Calculated properties

bare Ir(111), surface Ir atom (bonded to 9 Ir, and to Mo of the adsorbate; 0.1 Å above the adsorbate-free surface's top heavy atom) beside the adsorbed product of the step MoCl5 → MoCl4* + Cl*, coverage 0.98 per nm² by RPBE ΔSCF on r2SCAN+rVV10 geometries (remark: its lab check passed, but had no case like this; the product may have lower forms) => Ir 4f7/2 core-level binding energy relative to E_F (calibrated against one experimental peak) 60.85 eV, Ir 4f7/2 BE shift from the substrate signal 0.04 eV